Computed values

At the PET-MAD-S 1.6 (machine-learned potential) level, MoP₂ (molybdenum diphosphide) (Cmc2₁, #36) (+2% (100) biaxial strain, out-of-plane dimension fixed) shows an energy relative to the unstrained cell of 13.38 meV/atom and a mean in-plane stress, positive in tension of 6.949 GPa.

At the PET-MAD-S 1.6+D3(BJ) (machine-learned potential) level, In₂S₃ (indium sulfide) (R-3c, #167) (+1% biaxial strain parallel to (10-10)) shows an energy relative to the unstrained cell of 1.612 meV/atom and a mean in-plane stress, positive in tension of 1.162 GPa.

According to LDA, CaMgPO4F (C2/c) (remark: doubtful: it includes the strain energy of another functional's geometry) has a formation energy of -3.35 eV per atom.

According to SG4, In₃GaAs₃P (R3m, #160) has a volume of 26.0 Å³ per atom.